Simulation summary

| formula | method | remark | thermochemical threshold at 0 K [eV] |
|---|---|---|---|
| the gas-phase dissociative electron attachment e⁻ + FeF2(CO)3 → FeF2(CO)2⁻ + CO | ωB97M-V//ωB97X-D3(BJ) | not checked against measurements; a ground state's spin is unsure; spin-contaminated | -1.41 |